Calculated properties

reaction TiCpCl3(g) + 7/6 Si3H8(g) → TiSi2(s) + 3/2 SiCl2(g) + 5/2 C2H2(g) + 14/3 H2(g)
functional: rev-vdW-DF2
remark: this method missed its lab check, putting depositions too far uphill
electronic contribution to the reaction energy: 7.55 eV
free energy change of the reaction at 200 °C, 1 bar of each gas: 3.06 eV
free energy change of the reaction at 300 °C, 1 bar of each gas: 2.23 eV
free energy change of the reaction at 400 °C, 1 bar of each gas: 1.39 eV